DFT results

Compound & Symmetry & Case & Theory & Remark & Result \\
\hline
amorphous gallium zinc oxide with an atomic Ga:Zn ratio of 5:1 & - & O atom (bonded to 3 Ga and 1 Zn at 1.95 to 2.25 Å), undefected host, quenched structure no. 1 & LAK on r2SCAN geometries & such values missed their lab check; a learned potential made the glass; the sign means little, as η is near 1 & ¹⁷O QCC (C_Q) -2.60 MHz \\
diamond-cubic Ge & Fd-3m & vacancy of Ge next to interstitial F, net spin 1 μB at charge 0 and 2 μB at charge -1 & HISS & the spin is unsure; such values missed their lab check & Franck–Condon shift d$_{FC}$ in charge state 0, from the geometry of charge state -1 0.12 eV; Huang–Rhys factor in charge state 0, starting from the geometry of charge state -1 13; effective phonon energy ħΩ in charge state 0, along the 0/-1 configuration coordinate 10 meV; Franck–Condon shift d$_{FC}$ in charge state -1, from the geometry of charge state 0 0.14 eV; Huang–Rhys factor in charge state -1, starting from the geometry of charge state 0 14; effective phonon energy ħΩ in charge state -1, along the 0/-1 configuration coordinate 10 meV \\
amorphous HfO$_{2}$ surface at a coverage of 6.7 OH per nm² & - & N atom (bonded to 2 C and Si) of intact adsorbed SiH3(NiPr2), adsorbed at a surface density of 0.84 × 10¹⁴ per cm² & r2SCAN ΔSCF on r2SCAN+rVV10 geometries & its lab check passed, but had no case like this; one small patch, and a learned potential made the glass & N 1s XPS peak position on a binding-energy scale zeroed at the adsorbate-free surface's vacuum level and calibrated with one measured line 402.97 eV \\
gas-phase dissociative electron attachment e⁻ + WMe → W + CH3⁻ & - & - & r2SCAN-D4//ωB97X-D3(BJ) & not checked against measurements; a ground state's spin is unsure & thermodynamic threshold energy at 0 K 2.67 eV \\
orthorhombic Nb1 Pd2 & #71 & - & RPBE & not checked against measurements & G/A (ballistic) across (001) 0.570 ×10¹⁵ S/m²; G/A (ballistic) across (100) 1.02 ×10¹⁵ S/m²; G/A (ballistic) across (010) 0.890 ×10¹⁵ S/m²; G/A (ballistic) across (110) 0.991 ×10¹⁵ S/m²; G/A (ballistic) across (101) 1.00 ×10¹⁵ S/m²; G/A (ballistic) across (011) 0.842 ×10¹⁵ S/m² \\
O vacancy in the vicinity of the a-InGaZnO$_{4}$/a-HfO$_{2}$ interface & - & 2.0 Å into the amorphous InGaZnO4 from interface 2, total charge 0, reaction: the O vacancy + H2 → 2 H on its cations & RPBE + transition-state theory with a kT/h prefactor & one path at one site in one model; not checked against measurements & log₁₀ of the forward reaction rate (s⁻¹) including zero-point energy at 125 °C 2.9; log₁₀ of the forward reaction rate (s⁻¹) including zero-point energy at 400 °C 7.2; log10(k$_{rev}$/s⁻¹) with zero-point energy correction at 125 °C 1.5; log10(k$_{rev}$/s⁻¹) with zero-point energy correction at 400 °C 6.4 \\
adsorbed CCHCHCCHC on Ru(10$\bar{1}$1) & - & - & RPBE//rev-vdW-DF2 & the same calculation in rev-vdW-DF2 missed its lab check & formation energy ΔE$_{f}$ with respect to gaseous CH$_{4}$ and H$_{2}$ 6.52 eV \\
OH-terminated amorphous SiO$_{2}$ (4.1 OH nm⁻²) & - & band of the bend of OH bonded to Si (mixed with the Si-O stretch of OH bonded to Si; the 3rd highest in wavenumber of 3 such; 2 modes per cell) at the reacting site before the step O-H* + SiH3(NiPr2) → O-SiH3* + HNiPr2, supercell cross-section 1.5 nm² & rev-vdW-DF2 & not checked against measurements; one small patch, and a learned potential made the glass; less sure, as it couples to atoms that were held & integrated IR absorption intensity per cell, polarised along the surface normal 90 km/mol \\